[r2SCANh] calcium nitride (R3̄c): volume = 18 A^3/atom
[PBEsol] ZrGeSi₄N₈ (I4̄): calculated lowest direct band-gap energy E_dir = 2.388 eV
[optB88-vdW] Hf3Cr2In3 (Immm), spins ferromagnetic: density of states within about 0.4 eV of the Fermi energy = 0.889 states/eV per atom, spin polarisation of the electronic states near the Fermi level = -17.96 %, largest atomic spin magnetic moment = 2.041 Bohr magnetons
[HSE06] Ni4CoAl5 (P4/mmm), on the lattice of Ni4AgAl5: density of states within about 0.2 eV of the Fermi energy = 0.249 states/eV per atom
[r2SCAN+D3(BJ)] C₁₀H₄F₂O₂Se (Pnma): volume = 11 A^3/atom
[SG4] Nb₂NiSb (P2₁/m): calculated energy gap = 0.0 eV
[PBEsol] Cu₂CdHfSe₂Te₂ (Fmm2), at the lattice parameters of Cu₂CdTiSe₂Te₂: me* = 0.57 m0
[AM05] Mn₂NiMoO₆ (R3): density of states within about 0.2 eV of the Fermi energy = 0.484 states/eV per atom, spin polarisation of the electronic states near the Fermi level = -64.00 %, largest atomic spin magnetic moment = 4.033 Bohr magnetons